Calculated properties

* Ag4TeSeS6 in P1: DFT-r2SCAN ΔE_mix vs. Cc Ag₂TeS₃ and Cc Ag₂SeS₃ 2.112 meV per atom